Computed values

formula & case & functional & remark & quadrupole coupling C_Q of ¹¹⁵In [MHz] \\
\hline
low-density a-InGaZnO4 (ρ = 5.53 g/cm³) & In atom (bonded to 5 O; 2.70 Å from the defect) at an O vacancy (charge 0; the missing O was bonded to 3 In and 1 Ga; nearest metals In at 1.5 Å, Ga at 1.8 Å, In at 2.6 Å, In at 2.7 Å and Ga at 3.2 Å) & HSE06 on r2SCAN geometries & such values missed their lab check, which had only other elements; a learned potential made the glass; includes a lasting rearrangement of the glass & -271 \\